Task: estimate the r2SCAN result for BaCu2Al3 (space group Cmcm).
Answer: Cu NQCC (absolute value) 9.36 MHz and highest ν_NQR(Cu) 4.79 MHz